Calculated properties

* polar orthorhombic Hf0.5Zr0.5O2 (space group Pca2₁), (011) film at -2% biaxial strain, one quasi-random Hf16Zr16O64 cell, single domain, axis 1 the long one and 3 along the polarization as counted from fluorite: r2SCAN+rVV10 (remark: not checked against measurements) stress-form piezoelectric constant (e33) -1.61 C m⁻², stress-form piezoelectric constant (e31) -1.01 C m⁻², stress-form piezoelectric constant (e32) -1.47 C m⁻², stress-form piezoelectric constant (e15) -0.05 C m⁻², stress-form piezoelectric constant (e24) 0.83 C m⁻²
* a-InGaZnO4, Zn atom (neighbours O at 1.91, 1.96, 1.99 and 2.24 Å; nearest metal Ga at 2.90 Å), defect-free, quenched sample 2: r2SCAN (remark: not checked against measurements; a learned potential made the glass) Zn 1s XPS binding energy shift (initial-state approximation) referenced to the mean of all Zn sites in the defect-free film -0.10 eV
* amorphous SiBCN with 8% H (modelled as Si28B24N54C8H10), reaction Si-N + NH3 → Si-NH2 + H-N of one molecule with one Si-N bond, at one 1.84 Å bond picked for a low transition state and for a low product, with the attacked Si bonded to 4 N, and the leaving N to 3 Si at angles of 108° and 129° to the bond: transition-state theory on r2SCAN+rVV10 (remark: not checked against measurements; the glass is a bond-switching model; no tunnelling or back reaction) common logarithm of the preexponential factor A in s⁻¹ (T = 25 °C, zero-point contribution included) 12.7, common logarithm of the preexponential factor A in s⁻¹ (T = 400 °C, zero-point contribution included) 12.6, common logarithm of the preexponential factor A in s⁻¹ (T = 900 °C, zero-point contribution included) 12.6
* cubic boron phosphide, P-site Sn (Sn_P), charge -1, no free-carrier scattering, 1e20 defects/cm³: HSE06 (partly with r2SCAN force constants) + T-matrix and Boltzmann transport (remark: the same calculation in r2SCAN missed its lab check on dopants that give free carriers) lattice thermal conductivity suppression (1 − κL/κL,0) at 300 K 70 %, extra thermal resistivity at T = 300 K 4.3 m K/kW
* gas-phase ion-pair formation e⁻ + Ta(O)Me3 → Ta(O)Me2⁺ + CH3⁻ + e⁻: B2GP-PLYP-D3(BJ)//ωB97X-D3(BJ) (remark: not checked against measurements) thermodynamic threshold energy at 0 K 10.72 eV
* silicon-I, interstitial Fe atom adjacent to a substitutional In atom (Fe_i–In_Si), charge +1, spin 2, about Cs symmetry, nucleus: Fe with 9 Si at 2.41 to 2.85 Å and 1 In at 2.77 Å, part of the defect and with the most spin: PBEsol on HSE06 geometries (remark: another electronic state than HSE06's; not a gapped ground state in this method) atomic spin population (Voronoi partitioning) 2.281 electrons
* nickel cluster containing 5 atoms, supported on silver(111), unreacted with the surface: RPBE (remark: the same calculation in r2SCAN+rVV10 missed its lab check) energy of the heaped or upright form less the flat-lying form -0.24 eV
* hydroxylated wurtzite ZnO(0001), with 5.6 bridging OH per nm², N atom (in C6H18HfN3; bonded to 2 C and Hf, and to Zn of the surface; one of 2 alike) of the adsorbed product of the step O-H* + Hf(NMe2)4 → O-Hf(NMe2)3* + HNMe2, coverage 0.92 per nm²: r2SCAN on r2SCAN+rVV10 geometries (remark: the slab has an unscreened polarization field; the product may have lower forms) initial-state Bader charge of N (no core hole) -1.23 e, N Bader charge (core-hole state, incl. hole charge) -1.18 e, core-hole-induced increase in the adsorbate's Bader electron count (overestimates CT) 0.24, CLS_max − CLS_min for N 1s over like atoms (initial state) 0.34 eV
* free pair of neutral silicon and rhenium atoms, lowest electronic state found: scalar-relativistic r2SCAN E_HOMO at R = 0.25 Å -5.13 eV, E_HOMO at R = 0.3 Å -3.55 eV, E_HOMO at R = 0.35 Å -3.11 eV, E_HOMO at R = 0.4 Å -3.27 eV, E_HOMO at R = 0.45 Å -5.15 eV, E_HOMO at R = 0.5 Å -4.75 eV
* the gas-phase dissociative ionization e⁻ + Rh(SiH3)(CO)2 → Rh(CO)2 + SiH3⁺ + 2 e⁻: PBE0-D3(BJ)//ωB97X-D3(BJ) (remark: not checked against measurements) thermodynamic threshold energy at 0 K 11.01 eV
* a free-standing (110) film of 8 cation layers cut from monoclinic (P21/c) HfO2, at -3% biaxial strain, bare: LDA on r2SCAN+rVV10 geometries (remark: not checked against measurements) surface energy σ (mean of both faces, relative to the equally strained crystal) 1.88 J m⁻², formation energy from unstrained monoclinic (P21/c) bulk 559.6 meV per cation, excess energy of the equally strained parent bulk over the zero-strain bulk monoclinic polymorph (P21/c) 38.4 meV per cation, magnitude of the vacuum-level offset between the two faces 0.00 eV
* single Mo atom inserted into an amorphous SiN:H network with 20 at.% H, charge 0, mean over cells' lowest sites: r2SCAN (remark: the glass is a bond-switching model) Bader charge on the Mo atom 1.21 e, total magnetization 1.5 μ_B
* the aqueous cleavage of the Si-N bond of Si(NH2)3-NH2 (a cluster model of silicon nitride) by F⁻, 3 further explicit waters, etchant at 1 mol/L, associative path: ωB97M-V/SMD//B3LYP-D4 (remark: this method missed its lab check; ωB97M-V's Si-N barriers are far below those from measured etch rates) activation free energy at 25 °C (largest rise from the reactants or any earlier minimum) 74.1 kJ mol⁻¹, log10 of the reaction rate per bond in 1/s from the Eyring equation at 25 °C with 1 M etchant -0.2, log10 of the bimolecular Eyring rate constant per bond (L mol⁻¹ s⁻¹, 25 °C, dilute limit) -0.2
* single-silanol-terminated (101) surface of α-cristobalite SiO2 with a hydroxyl density of 4.9 nm⁻², etch step (*O)SiF3 + HBr(g) → *OH + SiBrF3(g) (HBr breaking the last Si-O back bond; once the site has reacted with 2 HF), 1.63 nm² cell: transition-state theory on RPBE//r2SCAN+rVV10 (remark: r2SCAN+rVV10 missed its lab check on barriers; a higher saddle may lie on the way; the saddle covers only a later part of the step) log10 of the reaction rate per free site in s⁻¹ from the gas phase at 1 Torr and 25 °C -23.8, log10 of the reaction rate per free site in s⁻¹ from the gas phase at 1 Torr and 250 °C -12.8, log10 of the reaction rate per free site in s⁻¹ from the gas phase at 1 Torr and 600 °C -6.9
* Ru(CH2CHCH2)2* + O* -> Ru(CH2CHCH2)(CH2CHCH)* + OH* on Ru (0001): RPBE//rev-vdW-DF2 (remark: this method puts whole depositions too far uphill) energy change of the surface reaction, each species adsorbed on its own 0.14 eV
* amorphous Ga-Zn oxide (Ga:Zn = 1:1), O atom (bonded to 2 Ga and 1 Zn; 2.73 Å from the defect) at interstitial H (charge +1; as a hydroxyl; nearest metals Ga at 2.3 Å, Zn at 2.3 Å, Ga at 2.4 Å, Ga at 2.6 Å and Zn at 2.8 Å): r2SCAN (remark: such values missed their lab check; a learned potential made the glass) ¹⁷O quadrupole coupling C_Q (eQV_zz/h) 4.71 MHz, electric-field-gradient (EFG) asymmetry η 0.61
* post-reactive complex for Ga(C2H5)3 + SiH2Cl2 → Ga(C2H5)2Cl + SiH2ClCH2CH3 (ligand exchange, gas phase), singlet: PBE0-D3(BJ)//ωB97X-D3(BJ) (remark: not checked against measurements) enthalpy at 298 K with respect to the infinitely separated reactants -111.7 kJ mol⁻¹
* reaction cyclo[CCCHCHCH]* → CCHCHCHC* on Sc/Si-terminated ScSi(010) (axes c < a < b): RPBE//rev-vdW-DF2 intrinsic activation energy of the surface step, from the adsorbed reactant 1.06 eV
* F-doped silicon oxide (SiOF) with 7 at.% F (amorphous Si36F8O68 model), reaction Si-F + HCl → Si-Cl + HF of one molecule with one Si-F bond, at one 1.57 Å bond picked as typical, with the attacked Si bonded to 1 F and 3 O, and the leaving F to 1 Si: rev-vdW-DF2 on r2SCAN+rVV10 geometries (remark: barely checked against measurements; the glass is a bond-switching model; probably about 0.2 eV too low, to judge by coupled cluster on molecules) ETS (vs. free gas + empty glass) 1.50 eV, reaction barrier measured from the molecule's most stable state beside the bond 1.87 eV
* gas-phase ion-pair formation e⁻ + Sn(tBu) → Sn⁻ + tBu⁺ + e⁻: CCSD(T)//ωB97X-D3(BJ) (remark: not checked against measurements) thermodynamic threshold energy at 0 K 7.40 eV
* alpha-Al2O3 in R-3c, Zr on Al's site, charge 0, spin 1/2, about C1 symmetry, nucleus: Zr with 6 O at 1.99 to 2.19 Å, part of the defect and with the most spin: HSE06 atomic spin population (Voronoi partitioning) 0.701 electrons, spin-up minus spin-down s occupation in the atom's PAW sphere 0.060 electrons, site-projected net spin of p character (PAW sphere) -0.001 electrons, d-orbital spin population in the atom's PAW sphere 0.556 electrons, f-projected spin magnetization within the atom's PAW sphere 0.001 electrons
* atomic Cl adsorbed on 4H-SiC(0001), with one H on each top Si atom, coverage 1.02 per nm²: r2SCAN+rVV10 (remark: at best metastable, as a reacted form is lower in r2SCAN+rVV10; a bond of the surface opens) shortest interfacial Cl-Si bond, adsorbate Cl to substrate Si 2.09 Å
* dissociation of an isolated SiHFBr molecule into SiHF and Br⁻ upon capture of a free electron: B2GP-PLYP-D3(BJ)//ωB97X-D3(BJ) (remark: not checked against measurements) thermodynamic threshold energy at 0 K -0.53 eV
* nickel monosilicide in Pnma, #62, MnP-type structure, axes b < a < c, in compression along [010], other stresses relaxed: RPBE (remark: not well converged with the k-mesh, so an early peak may not be real) compressive load per unit instantaneous area at 4% axial shortening 1.63 GPa, compressive load per unit instantaneous area at 4.5% axial shortening 1.56 GPa, compressive load per unit instantaneous area at 5% axial shortening 1.58 GPa, compressive load per unit instantaneous area at 5.5% axial shortening 1.59 GPa, compressive load per unit instantaneous area at 6% axial shortening 1.71 GPa, compressive load per unit instantaneous area at 8% axial shortening 2.43 GPa
* gaseous MoI, name: molybdenum monoiodide: CCSD(T)//ωB97X-D3(BJ) (remark: not checked against measurements; probably a little low, as the bonds to iodine come out too short) E(neutral) − E(anion) with both at the neutral equilibrium geometry 1.28 eV, first VDE of the corresponding monoanion 1.55 eV
* free pair of neutral magnesium and gallium atoms, lowest electronic state found, relative to the separate atoms: scalar-relativistic MP2 (remark: not checked against measurements) pair interaction energy at an interatomic distance of 1.1 Å 39.59 eV, pair interaction energy at an interatomic distance of 1.2 Å 27.05 eV, pair interaction energy at an interatomic distance of 1.3 Å 19.02 eV, pair interaction energy at an interatomic distance of 1.4 Å 13.60 eV, pair interaction energy at an interatomic distance of 1.5 Å 9.805 eV, pair interaction energy at an interatomic distance of 1.6 Å 7.087 eV
* AbA-BcB-stacked parallel H-MoTe2 bilayer, at +1% biaxial strain, sites lettered from the bottom, anions in capitals: rev-vdW-DF2 (remark: not checked against measurements; sensitive to the choice of valence shells) distance from the top atomic plane of the lower layer to the bottom atomic plane of the upper layer 3.411 Å
* wurtzite aluminum nitride in P6_3mc, #186, Al-site Na (Na_Al), in its lowest form at each charge: DD-r2SCAN (remark: not checked against measurements) relaxation volume ΔV_rel of the 0 charge state 9.6 Å^3, slope of the defect formation energy versus biaxial strain in the (001) plane (tensile positive) for charge state 0 -201 meV/%, strain derivative of the defect formation energy for uniaxial stress along [100] (tensile strain positive), charge state 0, minimum over defect orientations -73 meV/%, maximum ∂E_form/∂ε over orientations, uniaxial tension along [100] with lateral relaxation, charge state 0 -71 meV/%
* rutile tin dioxide, interstitial H atom adjacent to a Sn vacancy (H_i–V_Sn), charge -3, C1 but nearly Cs symmetry, local vibrational mode: the 3rd highest of 3 found about its light atoms, mostly of atoms other than the defect's H, in a phonon gap: RPBE at r2SCAN's lattice (remark: its lab check passed, but had no case like this; further local modes may be missing) harmonic vibrational frequency 415 cm-1
* a Si dangling bond (backed by one Ge, one O and one Si) near the interface of SiO2 on Si0.5Ge0.5(001) strained to Si, 0.7 Å into the Si0.5Ge0.5 from interface 2, total charge +1, reaction: among the atoms of Si-H + H on an anion, a step that breaks O-H and forms H-H: r2SCAN + harmonic transition-state theory (remark: one path at one site in one model; a more direct path may be much lower; only H's modes are counted; no tunnelling; the same calculation in HSE06 missed its lab check) forward-rate isotope ratio, H over D, at T = 125 °C 2.4, forward-rate isotope ratio, H over D, at T = 400 °C 1.8
* clean (110) surface of molybdenum, Hf atom (bonded to 4 I, and to 4 Mo of the surface) of intact adsorbed HfI4, coverage 0.89 per nm²: PBEsol ΔSCF on r2SCAN+rVV10 geometries (remark: not checked against measurements; partly dissociated, with a bond stretched by over 18%; less sure for a transition metal in a compound) Hf 4f7/2 BE shift from Hf with 4 bonded I neighbors in HfI4 vapor (WF of the adsorbate-free surface added) -3.21 eV
* bare platinum(111), reaction Ru(tmm)(CO)3 → Ru(tmm)(CO)2* + CO* (Ru(tmm)(CO)3 = tricarbonyl(trimethylenemethane)ruthenium), 1.07 nm² cell: r2SCAN+rVV10 (remark: not checked against measurements; its electronic state is in doubt) ΔE_rxn (separated reactants → adsorbed products, surface annealed) -3.88 eV